DFT results

PET-OMat-S (machine-learned potential) predicts that ScMn2Al5 (I4/mmm) (-0.8% biaxial strain in the (001) plane) has an average volume per atom of 15.1 Å^3/atom.
HSE gives Nb₂Sn₃Ge (Fdd2) an average volume per atom of 21.1 Å^3/atom.
r²SCAN gives CoNiV₂Sb₄ (P-3m1) a lattice constant a of 3.753 Å, a c-axis length of 11.93 Å, a ρ of 8.060 g/cm³, a mean nearest-neighbour (NN) spacing of 2.585 Å, a minimum first-shell distance around Ni of 2.564 Å and a distance from nickel to the furthest atom in its first coordination sphere of 2.564 Å.
HSE12s gives Ge₂Ga₂Se₅ (P-3m1) a computed band gap of 0.00 eV.